Formula	Symmetry	System	Theory	Remark	Result
α-quartz SiO2	-	vacancy–zirconium defect pair (Vac_Si–Zr_Si), total spin moment of 0 μB in the 0 charge state and 1 μB in the -1 charge state	r²SCAN	a lower electronic state was found; such energies were too low in their lab check	classical (Franck-Condon) emission energy for radiative electron capture at charge 0 0.64 eV; vertical absorption energy for exciting an electron from the defect at charge -1 to the conduction band 6.56 eV; vertical optical transition energy for hole ionization at q = 0 5.97 eV
zinc-blende BN	-	interstitial boron, total magnetic moment 0 μB for q = +1 and 1 μB for q = 0, metastable configuration at q = 0	HSE	such energies were too low in their lab check	classical (Franck-Condon) emission energy for radiative electron capture at charge +1 0.82 eV; vertical absorption energy for exciting an electron from the defect at charge 0 to the conduction band 2.12 eV; vertical emission energy for radiative capture of a hole by the defect in charge state 0 3.67 eV; vertical optical transition energy for hole ionization at q = +1 4.97 eV
HfZrO4	Pc	S on O's site, on the O site with 2 Hf + 2 Zr neighbours at a mean 2.19 Å, net spin 0 μB at charge +4 and 1 μB at charge +3, in a metastable form at charge +3	HISS	it has rearranged away from the named sites; one charge is never the lowest (negative U); an unsure charge correction; the host also self-traps holes; such values missed their lab check	vertical emission energy for radiative capture of a hole by the defect in charge state +3 0.35 eV; vertical optical transition energy for hole ionization at q = +4 5.77 eV
monoclinic ZrO2	-	nitrogen replacing oxygen, O site in a shell of 4 Zr, mean radius 2.21 Å, charge states 0 and -1 with net moments of 1 μB and 0 μB respectively, the 0 state being metastable	DD-r2SCAN	one charge is never the lowest (negative U); the host also self-traps holes; such values missed their lab check	vertical emission energy for radiative capture of a hole by the defect in charge state -1 0.75 eV; vertical optical transition energy for hole ionization at q = 0 3.17 eV